* Mo₄Ti₂Si₅ (C2/c, monoclinic), aluminum-for-silicon substitution (next to 6 Mo, 3 Si and 1 Ti), 1 out of 20: HSE substitution energy 0.34 eV
* PtEuGe₃ (100) (I4mm, tetragonal), t_film = 6.7 Å: GGA-PBEsol work function 4.12 eV
* AgPd₉Pt₂ (P4/mmm, tetragonal), neutral antisite silver on the palladium sublattice (site 4 of 4), 24-atom cell, chemical potentials of the pure elements: SevenNet-l3i5 (machine-learned potential) formation energy -0.10 eV
* Al₆CoRu₅ (P4/mmm, tetragonal), neutral aluminum vacancy defect (14-fold site), 24-atom cell, chemical potentials of the pure elements: TM (remark: doubtful: it includes the strain energy of another functional's geometry) formation energy 4.79 eV